PBEsol on HSE06 geometries gives Ta on Si's site in zinc-blende SiGe (F-43m) (an ordered alloy, charge 0, spin 1/2, about D2d symmetry, nucleus: Ge with 4 Si at 2.40 Å, 8.21 Å from the atom with the most spin, mean of 8 alike) a Voronoi spin population of the atom of 0.001 electrons.
r2SCAN+rVV10 on rescaled rev-vdW-DF2 geometries gives Mg substituting for one Si atom at a depth of 3.3 Å in Ni/Si-terminated NiSi(010) (crystal axes b, a, c in order of increasing length) (remark: the same calculation in rev-vdW-DF2 missed its lab check on pure metals) a substitution energy of Mg for Si relative to bulk Mg and bulk Si of 0.64 eV and an E_seg (vs. equivalent site 5.0 Å deep, negative when this site is preferred) of -0.19 eV.
HSE06 predicts that Te on P's site next to a vacancy of Ga in zinc-blende GaP (F-43m) (charge +1, spin 3/2, about C3v symmetry, nucleus: P with 3 Ga at 2.35 to 2.37 Å, with the most spin, mean of 3 alike) (remark: the ground state is unsure) has a Voronoi spin population of the atom of 0.655 electrons, a s-projected spin magnetization within the atom's PAW sphere of 0.022 electrons, an atomic p spin population ρ_p (PAW sphere) of 0.343 electrons and an atomic d spin population ρ_d (PAW sphere) of -0.001 electrons.
transition-state theory on rev-vdW-DF2//r2SCAN+rVV10 gives the etch step (*Ge)GeF3 + Br(g) → *Ge• + GeBrF3(g) (Br• breaking the last Ge-Ge back bond; once the site has reacted with 2 F2) on Ge(110), with one F on each top Ge atom (1.36 nm² cell) (remark: r2SCAN+rVV10 missed its lab check on barriers; semilocal DFT tends to lower or remove radicals' barriers) a log10(k/s⁻¹) from the adsorbed state at 25 °C of 10.0 and a log10(k/s⁻¹) from the adsorbed state at 250 °C of 11.0.
r2SCAN gives Mn substituting for Ni at the coincidence interface of NiAl(110) with bcc Ta(110) (most stable site, solute coverage 1 per 0.70 nm², surface-cell ratio 2:3, rotation angle 0°, Ta strain 0.1% and 0.1%) (remark: an idealized interface, with no sites tried inside the Ta) a shortest Mn-Al distance from the solute of 2.54 Å, a shortest Mn-Ta distance from the solute of 2.65 Å, a shortest Mn-Ni distance from the solute of 2.85 Å, a Bader charge of the Mn solute of -0.76 e, a Hirshfeld magnetic moment of the Mn solute of 2.91 μ_B and a Voronoi volume of the Mn solute of 14.0 Å3.
HSE06 predicts that the Ir_Ti defect in rutile TiO2 (total magnetization (μB): 3 for q = +2, 2 for q = +1) (remark: depends on the cell's size; the host also self-traps holes; such energies were too low in their lab check) has a photon energy of vertical emission on hole capture at charge +1, if radiative of 0.20 eV and a vertical absorption energy for exciting a valence band electron to the defect at charge +2 of 1.88 eV.
ωB97X-D3(BJ) predicts that the gas-phase protolysis Sc(NH2)2Cl + NH3 → Sc(NH2)3 + HCl has a S(products) − S(reactants) at 298 K and 1 bar of -8.2 J/(mol K) and a zero-point energy correction to the reaction enthalpy of -12.7 kJ/mol.
r2SCAN on rescaled PBEsol geometries gives a freestanding 1.4 nm thick membrane with (111) surface orientation, made of cubic Ni (Fm-3m) (number of atomic layers N = 7) a DOS at E_F of 0.985 states/(eV atom).
HSE06 gives the (Mn_Ga–Be_i) defect complex in wurtzite GaN (P63mc) (charge +1, spin 5/2, about Cs symmetry, nucleus: Mn with 4 N at 1.97 to 2.18 Å and 1 Be at 2.28 Å, part of the defect and with the most spin) (remark: not checked against measurements; the sign means little, as η is near 1) a ⁵⁵Mn NQCC (eQV_zz/h) of -74.3 MHz and an EFG asymmetry parameter η of 0.99.
optB88-vdW on rev-vdW-DF2 geometries predicts that an ordered monolayer of the sulfonic acid C10H5F17O3S (R-SO3H → RSO3* + ½ H2, R = 1H,1H,2H,2H-perfluorodecyl) on clean (100) facet of TiN (surface density 2.8 molecules per nm², 1 in each cell) (remark: not checked against measurements; noisy by about 0.05 eV) has a bare-surface work function Φ_0 of 3.19 eV.
DD-r2SCAN gives the (Bi_Si–N_i) defect complex in diamond cubic Si (Fd-3m) (total magnetization (μB): 0 for q = +2, 1 for q = +1) (remark: other motions may carry the capture; such barriers missed their lab check, and real ones can be far lower) an activation barrier for capture of an electron at charge +2, Marcus model of 1.37 eV.
ωB97M-V/SMD//B3LYP-D4 predicts that the second intermediate in the aqueous cleavage of the B-O bond of B(OH)2-OSi(OH)3 (a cluster model of borosilicate glass) by acid hydrolysis with H3O⁺ (2 further explicit waters, etchant at 1 mol/L, associative path; at this point: adduct) has a Wiberg bond order between the central B and the leaving O of 0.57, a net atomic charge of the boron centre from intrinsic atomic orbitals of 0.93 e and a leaving-oxygen IAO charge of -0.77 e.
HSE06 gives Al on Zr's site next to W on Hf's site in HfZrO4 (Pc) (an ordered alloy, in its lowest form at each charge) (remark: not checked against measurements) a defect relaxation volume in charge state -1 at E_F = E_VBM of -4.8 Å3 and a defect relaxation volume in charge state -1 at E_F = E_CBM of -6.6 Å3.
r2SCAN on HSE06 geometries gives the Co_La defect in A-La2O3 (charge +3, spin 5/2, about Cs symmetry, nucleus: La with 7 O at 2.35 to 2.69 Å, 3.97 Å from the atom with the most spin, mean of 2 alike) (remark: a lower, rearranged state exists) a Voronoi spin population of the atom of 0.005 electrons.
RPBE//rev-vdW-DF2 gives atomic I coadsorbed with a pre-existing CH2CHCH2 adlayer (6.3 nm⁻²) on Si-terminated CoSi2(111) (1.12 nm² of surface per periodic cell) (remark: the same calculation in rev-vdW-DF2 missed its lab check on clean surfaces; the surface itself rearranges; the layer rearranges into a higher form than its reference, and a lower one may exist; the search may have missed a lower arrangement of the layer) an adsorption energy (negative values indicate binding) of -1.06 eV and a ΔΔE_ads vs. clean surface (positive = weaker binding) of 0.91 eV.
r2SCAN+rVV10 predicts that the band of the Zn-O stretch of O bonded to Ga and Zn (mixed with the Ga-O stretch of O bonded to Ga and Zn; one mode per cell) at the reacting site after the step O-H* + O-ZnEt* → (O)2Zn* + C2H6 (earlier: ZnEt2 binds at O-H and loses Et as C2H6) on a-InGaZnO4 with 6.9 surface OH sites per nm² (cell covering 1.2 square nanometres) (remark: not checked against measurements; one small patch, and a learned potential made the glass; the product may have lower forms) has an I_IR per cell (E ⊥ surface) of 7.7 km/mol.
LAK on r2SCAN geometries gives an In atom (with a share of the trapped electrons; neighbours O at 2.19, 2.24, 2.24 and 2.34 Å; nearest metal Zn at 2.78 Å; 2.46 Å from the defect) at interstitial H (charge -1; as a hydroxyl; nearest metals In at 2.5 Å, Zn at 2.5 Å, Zn at 2.6 Å, Zn at 2.6 Å and Zn at 2.7 Å) in non-crystalline In-Zn oxide of metal composition In:Zn = 1:3 (remark: such values missed their lab check, which had only other elements; a learned potential made the glass; it may ionize in a larger cell; metals trap two of the electrons, and in HSE06 such forms are almost never as stable as charge +1; includes a lasting rearrangement of the glass) a ¹¹⁵In nuclear quadrupole coupling constant (C_Q) of -184 MHz and an EFG asymmetry parameter η of 0.73.
RPBE on r2SCAN geometries gives the recoil ejection of O from the surface of fluorinated monoclinic ZrO2(-111) at a coverage of 18.0 F nm⁻² (PKA: O, 3 O-Zr bonds to the surface, depth 1.89 Å below the highest atom, polar angle 50° from the outward normal, random unblocked azimuth, 1.33 nm² cell, 0 K) (remark: not checked against measurements) an E_removal (neutral O to infinite separation, unrelaxed) of 8.74 eV.
HSE06 on r2SCAN geometries predicts that an O atom (bonded to 1 In and 2 Ga; 2.77 Å from the defect) at an O vacancy holding two H (charge 0; as two H on metals; the missing O was bonded to 2 Ga and 1 Zn; nearest metals Ga at 1.6 Å, Ga at 2.1 Å, Zn at 2.1 Å, Ga at 3.2 Å and In at 3.5 Å) in amorphous indium gallium zinc oxide with an atomic ratio of In:Ga:Zn = 10:1:1 (remark: such values missed their lab check; a learned potential made the glass; includes a lasting rearrangement of the glass) has a ¹⁷O quadrupole coupling constant (C_Q) of 6.57 MHz.
HSE06 at r2SCAN's lattice predicts that the (F_Te–V_Cd) defect complex in zinc-blende CdTe (charge +1, Cs symmetry, local vibrational mode: the highest of 2 found about its light atoms, an asymmetric Cd-F-Cd stretch) (remark: the structure may be metastable in r2SCAN) has a harmonic vibrational frequency (64-site supercell, single k-point) of 348 1/cm.
r2SCAN gives interstitial F at the coincidence interface of C54 TiSi2(001) with Si-terminated 3C-SiC(111) (one solute per 0.59 nm² of interface, 3:7 surface-cell match, rotation angle 10.7°, SiC under 1.6% and 1% in-plane strain, a shortest, c longest) (remark: this method missed its lab check; an idealized interface, with no sites tried inside the SiC; may depend strongly on the coverage) an effect of solute on work of separation, per solute atom, Rice-Wang (positive = cohesion-enhancing, negative = embrittling), TiSi2-side fracture surface carrying the solute of -2.56 eV and a segregation-induced change in W_sep per unit area (solute staying on the TiSi2 fracture surface) of -0.70 J/m².
r2SCAN+rVV10//rev-vdW-DF2 gives the reaction Ni(CH2CHCH2)(Cp)* → Ni(cyclo[CCHCHCHCH])(CH2CHCH2)* + H* on Ni-terminated δ-Ni2Si(100) (axes b < a < c) precovered with 22.9 Ni per nm² (1.05 nm² of surface per periodic cell) (remark: the same calculation in rev-vdW-DF2 missed its lab check on clean surfaces' barriers; may include the slab's own magnetism; the program warned about an electronic state) an E_TS − E(gas-phase reactant) of -3.34 eV and a ΔE_a,app (covered − clean), with gas-phase reference states of -1.17 eV.
ωB97M-V/SMD//B3LYP-D4 predicts that HF/H3O⁺ cleavage of the Si-O bond in Si(CF3)(OH)2-OSiH3, a cluster model of a low-k film or silane monolayer, in aqueous solution (with 3 extra water molecules treated explicitly, 1 mol L⁻¹ preassembled etchant, via an associative pathway) (remark: this method missed its lab check) has an electronic energy of the post-reaction complex with respect to the separated reactants of -54.5 kJ/mol.
ωB97M-V/SMD//B3LYP-D4 with no outer waters predicts that the aqueous [Ir(C2H8N2)(H2O)4]³⁺ ion (octahedral, singlet, ligand bound by 2 amine N; ligand, in any protonation state: ethylenediamine) has a minimum Ir–N(amine) Wiberg bond order of 0.54, a max WBI(Ir–N_amine) to the ligand of 0.55, a lowest Ir–OH2 Wiberg bond index of 0.30 and an Ir–H₂O Wiberg bond order (highest value) of 0.38.
r2SCAN+rVV10 gives perovskite SrTiO3 with 6 Ba for Sr and 6 Hf for Ti in 8 formula units (one quasi-random cell, stress-free, space group Cm, pseudocubic axes a ≤ b ≤ c) (remark: this method missed its lab check; the cell is polar, so this may be a frozen ferroelectric's response; omits the quantum motion that keeps real SrTiO3 non-polar) a frequency of the a-polarised soft phonon of 168 1/cm, a frequency of the b-polarised soft phonon of 168 1/cm, a soft-mode wavenumber along c of 72 1/cm, a Δε_soft/ε_ion along a of 0.22, a relative weight of the soft mode in the phonon part of the permittivity (E ∥ b) of 0.22 and a soft-mode fraction of the ionic dielectric constant along c of 0.17.
r2SCAN+rVV10 on r2SCAN geometries gives an added Ni atom in a-Al2SiO5 (charge state +1, averaged over cells) (remark: not checked against measurements; a learned potential made the glass) a barrier to diffuse 10 Å from its lowest-energy site of 1.44 eV.
PBEsol predicts that cubic SiC (F-43m) (under (110)[001] shear, all other stress components relaxed) (remark: not checked against measurements) has a critical engineering shear strain at the stress peak of 28 %.
r2SCAN gives wurtzite-phase CdSe (P6_3mc) with an Al concentration of 4.9×10²⁰ cm⁻³ (2.78% of the Cd sites) (host at its undoped r2SCAN+rVV10 lattice constants, with regularly spaced neutral dopants) (remark: not checked against measurements) a spin-orbit-induced change in the band-filling energy E_F − E_c of the undoped host at equivalent rigid-band electron doping of 0.002 eV.
r2SCAN on HSE06 geometries gives the (F_O–La_Hf) defect complex in ferroelectric orthorhombic HfO2 (charge -1, spin 1/2, on the O site with 3 Hf at a mean 2.10 Å, about C1 symmetry, nucleus: Hf with 6 O at 2.07 to 2.40 Å and 1 F at 2.15 Å, with the most spin) (remark: hardly checked against measurements for such a metal; this charge is never the stable one; the electron may be partly the host's own; the orbital term is left out, and may be large; the isotropic part lacks core polarization) an A_iso(¹⁷⁷Hf) of 4.39 MHz and an axial part (A∥ − A_iso)/2 of the ¹⁷⁷Hf hyperfine tensor of 6.14 MHz.
PBEsol ΔSCF on r2SCAN+rVV10 geometries predicts that a C atom (in C13H17HfO; bonded to H, 2 C and Hf; one of 8 alike) of the adsorbed product of the step N-H* + Hf(MeCp)2Me(OMe) → N-Hf(MeCp)2(OMe)* + CH4 on β-Si3N4(0001) surface with 6.0 NH2 and 6.0 NH groups per nm² (0.67 nm⁻² coverage) (remark: not checked against measurements; the product may have lower forms) has a core-level C 1s binding-energy shift (relative to C bonded to H, 2 C and Hf in gaseous Hf(MeCp)2Me(OMe), a mean over 4 such atoms) of -1.05 eV.
HSE06 on r2SCAN geometries predicts that zirconium-doped α-Ga2O3 (R-3c), 6.25% Ga-site substitution, 2.6×10²¹ cm⁻³ (regularly spaced neutral dopants, constrained to the pristine r2SCAN cell, no SO coupling) (remark: not checked against measurements; the Fermi level is uncertain) has an ε_F − ε_c of 1.737 eV.
r2SCAN+rVV10 gives the etch step *GaBr2 + HBr(g) → *GaBr2-Br + H (on 1 As), where Br is shared with In (HBr splitting its H-Br bond; once the site has reacted with 2 HBr) on bare (110)-oriented In0.5Ga0.5As substrate (computational cell spanning 1.46 nm² in the surface plane) (remark: its k-points omit Γ, so the gap may be too wide; the alloy is an ordered stand-in) a highest occupied orbital energy of the initial slab on the absolute vacuum scale of -5.67 eV and an E_LUMO − E_vac of the slab before reaction of -4.07 eV.